Computed values

[PBEsol] Na3CrCl6 (space group P-31c), S_Cl, 1 out of 24: substitution energy = 2.4 eV